## As1 Be1 Rb1 (space group P-6m2)
hybrid DFT (HSE06) results
calculated smallest direct gap: 1.551 eV

## F1 Hg1 K1 (space group P4/nmm)
B3PW91 results
calculated smallest direct gap: 2.751 eV

## β-NaFeO2-type ZnGeN₂, biaxially strained by +2.25% in the (001) plane, cell otherwise fixed
optB86b-vdW results
calculated smallest direct gap: 1.692 eV
experiment: unstrained ZnGeN2 (Pna21): band gap = 3.4 eV (direct)

## Hf2ZrS2Se4 (space group P3m1)
MS1 results
calculated smallest direct gap: 1.254 eV